DFT results

Crystal & Symmetry & Case & Functional & Theoretical electronic band gap [eV] \\
\hline
Sr2CdO3 & I4/mmm & at 8 gigapascals & B3PW91 & 3.44 \\